| crystal | case | functional | remark | bond-averaged Cl-Ti ICOHP for added Cl atoms with Ti coordination number 1 [eV] | mean chlorine–titanium bond order (ICOBI) for added chlorine bound to 1 Ti |
|---|---|---|---|---|---|
| Cl/TiN(100) with 8.4 Cl atoms nm⁻² adsorbed on the originally clean surface | 0.71 nm² cell | r2SCAN+rVV10 | from a provisional projection | -5.06 | 1.05 |
| hydroxylated anatase TiO2(001), with 4.7 terminal OH per nm², after replacing 4.7 OH per nm² by Cl | 1.28 nm² cell | r2SCAN+rVV10 | from a provisional projection | -4.87 | 1.04 |